Computed values

Q: What does r²SCAN give for Sr2RuGa6 (P-3m1)?
A: The nearest neighbours (Ru–Ga) is 2.56 Å and the nearest neighbours (Sr–Ga) is 3.16 Å.

Q: What does r²SCAN+rVV10 give for Fr5HF4 (I4/m)?
A: The nearest neighbours (Fr–F) is 3.03 Å and the nearest neighbours (Fr–H) is 3.07 Å.